Simulation summary

With DFT-PBEsol, we obtain for RhPd (No. 156) a basal-plane ρλ of 4.963 10⁻¹⁶ Ω m² and a bulk resistivity × MFP, c direction of 8.316 10⁻¹⁶ Ω m².
With DFT-PBEsol, we obtain for Ti₂W₄CN₅ (No. 156) a heat of formation of -0.75 eV per atom.
With DFT-HSE06, we obtain for LaTa₂Ru₃ (No. 123) an atomic volume of 17.8 A^3/atom.
With PBEsol+D3(BJ), we obtain for AuBr₃ (No. 2) a computed minimum direct band gap of 0.831 eV.